Simulation summary

Q: What does r2SCAN-D4//PBE0-D3(BJ) give for the gas-phase reaction Ge(NiPr2)4 → GeH(NiPr2)3 + iPrN=CMe2 (remark: not checked against measurements)?
A: The reaction enthalpy ΔH<sub>r</sub> at T = 298 K is 1.0 kJ mol⁻¹.

Q: What does ωB97M-V//ωB97X-D3(BJ) give for the bimolecular gas-phase abstraction step OH + Ga(CH<sub>3</sub>)<sub>3</sub> → H<sub>2</sub>O + Ga(CH<sub>2</sub>)(CH<sub>3</sub>)<sub>2</sub>?
A: The enthalpy change of the reaction at 298 K is -74.5 kJ mol⁻¹, the ΔG of reaction at 100 °C and 1 bar is -79.4 kJ mol⁻¹, the ΔG of reaction at 200 °C and 1 bar is -81.2 kJ mol⁻¹, the ΔG of reaction at 300 °C and 1 bar is -83.1 kJ mol⁻¹ and the ΔG of reaction at 400 °C and 1 bar is -85.1 kJ mol⁻¹.

Q: What does PBE0-D3(BJ)//ωB97X-D3(BJ) give for the gas-phase reaction SiCl3(CH2CH2CH3) + Si(OH)2(OSiH3)2 → Si(OH)(OSiH3)2(OSiCl2(CH2CH2CH3)) + HCl (second reactant: a molecular model of a geminal silanol; surface modeled: silica) (remark: not checked against measurements)?
A: The enthalpy change of the reaction at 298 K is -37.7 kJ mol⁻¹.

Q: What does PBE0-D3(BJ) give for the gas-phase reaction CH2CHCHCH2 → CH2CCCH2 + H2 (remark: not checked against measurements)?
A: The reaction enthalpy Δ<sub>r</sub>H at T = 298 K is 216.3 kJ mol⁻¹ and the molar reaction entropy at 298 K, 1 bar is 121 J/(mol K).

Task: estimate the r2SCAN+rVV10//PBE0-D3(BJ) result for the gas-phase reaction cyclo[CH(SiI3)CHCHCHCH] → Cp + SiI3 (remark: not checked against measurements).
Answer: reaction enthalpy Δ<sub>r</sub>H at T = 298 K 251.2 kJ mol⁻¹

Task: estimate the ωB97M-V//ωB97X-D3(BJ) result for the gas-phase ligand exchange Pt(MeCp)(CH3)3 + Al(CH3)2Cl → Pt(MeCp)(CH3)2Cl + Al(CH3)3 (remark: not checked against measurements).
Answer: enthalpy change of the reaction at 298 K 99.2 kJ mol⁻¹, ΔG of reaction at 100 °C and 1 bar 102.5 kJ mol⁻¹, ΔG of reaction at 200 °C and 1 bar 103.2 kJ mol⁻¹, ΔG of reaction at 300 °C and 1 bar 103.9 kJ mol⁻¹ and ΔG of reaction at 400 °C and 1 bar 104.5 kJ mol⁻¹

Task: estimate the PBE0-D3(BJ) result for the gas-phase reaction Sb(OEt)3 → SbH(OEt)2 + MeCHO (remark: not checked against measurements).
Answer: reaction enthalpy ΔH<sub>r</sub> at T = 298 K 119.5 kJ mol⁻¹ and ΔS of reaction at T = 298 K and p = 1 bar 171 J/(mol K)

Q: What does optB88-vdW//PBE0-D3(BJ) give for the gas-phase reaction CH3C(CH2)CCH → CH2CCCH + CH3?
A: The reaction enthalpy Δ<sub>r</sub>H at T = 298 K is 347.2 kJ mol⁻¹.

Task: estimate the ωB97M(2)//PBE0-D3(BJ) result for the gas-phase reaction N2H4 → NHNH + H2 (remark: not checked against measurements).
Answer: reaction enthalpy Δ<sub>r</sub>H at T = 298 K 109.1 kJ mol⁻¹

Task: estimate the ωB97M-V//PBE0-D3(BJ) result for the gas-phase reaction InH2Et → InH3 + C2H4 (remark: not checked against measurements).
Answer: reaction enthalpy ΔH<sub>r</sub> at T = 298 K 97.6 kJ mol⁻¹, reaction Gibbs free energy at 298 K and 1 bar 61 kJ mol⁻¹, reaction Gibbs free energy at 500 K and 1 bar 35 kJ mol⁻¹ and reaction Gibbs free energy at 700 K and 1 bar 10 kJ mol⁻¹

Q: What does r2SCAN-D4//ωB97X-D3(BJ) give for the gas-phase reaction Ru(C2H5)Cp(CO)2 + SiH(OSiH3)3 → Ru(Si(OSiH3)3)Cp(CO)2 + C2H6 (second reactant: a molecular model of a hydride; surface modeled: silica) (remark: not checked against measurements)?
A: The enthalpy change of the reaction at 298 K is -137.9 kJ mol⁻¹.

Q: What does ωB97M-V//ωB97X-D3(BJ) give for the vapor-phase conversion of WF<sub>6</sub> and SiCl<sub>4</sub> into WClF<sub>5</sub> and SiCl<sub>3</sub>F by exchange of ligands (remark: not checked against measurements)?
A: The enthalpy change of the reaction at 298 K is -9.3 kJ mol⁻¹, the ΔG of reaction at 100 °C and 1 bar is -18.8 kJ mol⁻¹, the ΔG of reaction at 200 °C and 1 bar is -21.4 kJ mol⁻¹, the ΔG of reaction at 300 °C and 1 bar is -23.9 kJ mol⁻¹ and the ΔG of reaction at 400 °C and 1 bar is -26.4 kJ mol⁻¹.